Calculated properties

Within r²SCAN shifted to the HSE06 gap + SOC, LaPaN2Te [I4mm, no. 107] is found to have a refractive index at 589 nm (E ⊥ c) of 3.66 and a refractive index along the c axis at 589 nm of 3.34.

Within r²SCAN shifted to the HSE06 gap, the palladium zirconium fluoride PdZrF6 [P-31c, no. 163] is found to have a refractive index at 589 nm (E ⊥ c) of 1.59 and a refractive index along the c axis at 589 nm of 1.62.

the barium platinum selenide Ba5PtSe4 [I4/mmm, no. 139] was studied in r²SCAN+rVV10 shifted to the HSE06 gap, where its refractive index at 589 nm (E ⊥ c) equals 2.86 and its refractive index along the c axis at 589 nm equals 2.74.

SrMnAsF [P4/nmm] was studied in r²SCAN shifted to the HSE06 gap, where its refractive index at 589 nm (E ⊥ c) equals 3.17 and its refractive index along the c axis at 589 nm equals 2.63.

Tl3Sc2SbS6 [C2/m] was studied in r²SCAN shifted to the HSE06 gap, where its refractive index at 589 nm in a direction 36° from the a axis equals 3.56, its n at 589 nm along the indicatrix axis 19° from the crystallographic c axis equals 3.73 and its refractive index n along [010] at λ = 589 nm equals 3.90.

ZrHTeCl [R3m] was studied in r²SCAN+rVV10 shifted to the HSE06 gap, where its refractive index at 589 nm (E ⊥ c) equals 3.66 and its refractive index along the c axis at 589 nm equals 2.87.

Within r²SCAN shifted to the HSE06 gap, Li2Cu2TiS4 [I-42m] is found to have a refractive index at 589 nm (E ⊥ c) of 2.62 and a refractive index along the c axis at 589 nm of 2.35.

Within r²SCAN+rVV10 shifted to the HSE06 gap, hexagonal GaTe is found to have a refractive index at 589 nm (E ⊥ c) of 3.39 and a refractive index along the c axis at 589 nm of 3.25.

Within r²SCAN shifted to the HSE06 gap, CsRb2Ga3F12 [R-3m] is found to have a refractive index at 589 nm (E ⊥ c) of 1.44 and a refractive index along the c axis at 589 nm of 1.46.

RbAc(HF2)2F2 [C2/c] was studied in r²SCAN shifted to the HSE06 gap, where its index of refraction for 589 nm light polarized perpendicular to the bc-plane equals 1.46, its refractive index n along [010] at λ = 589 nm equals 1.50 and its refractive index along the c axis at 589 nm equals 1.50.

Within r²SCAN shifted to the HSE06 gap, GdTmCu2O4 [P-3m1] is found to have a refractive index at 589 nm (E ⊥ c) of 2.23 and a refractive index along the c axis at 589 nm of 2.05.

the sodium lithium cerium bromide NaLiCe2Br8 [P2/m, no. 10] was studied in r²SCAN+U shifted to the HSE06 gap, where its refractive index at 589 nm in a direction 39° from the a axis equals 1.70, its refractive index n along [010] at λ = 589 nm equals 1.74 and its n at 589 nm along the indicatrix axis 42° from the crystallographic c axis equals 1.77.

Within r²SCAN shifted to the HSE06 gap + SOC, BiScTeO6 [P-31c, no. 163] is found to have a refractive index at 589 nm (E ⊥ c) of 2.24 and a refractive index along the c axis at 589 nm of 2.21.

the thallium manganese chromium sulfide TlMnCrS3 [P21/m, no. 11] was studied in r²SCAN shifted to the HSE06 gap, where its n at 589 nm along the indicatrix axis 3° from the crystallographic c axis equals 3.40, its refractive index at 589 nm nearly parallel to a* equals 3.48 and its refractive index n along [010] at λ = 589 nm equals 3.58.

the rubidium sodium nickel oxide RbNa2NiO2 [I4/mmm, no. 139] was studied in r²SCAN shifted to the HSE06 gap, where its refractive index at 589 nm (E ⊥ c) equals 1.83 and its refractive index along the c axis at 589 nm equals 1.87.

Bi3O2(PO4)2 [P-1, no. 2] was studied in r²SCAN shifted to the HSE06 gap, where its n at 589 nm along the indicatrix axis 54° from the crystallographic c axis equals 1.69, its refractive index at 589 nm in a direction 21° from the a axis equals 2.09 and its 589 nm refractive index along an indicatrix axis inclined at 26° to b equals 2.38.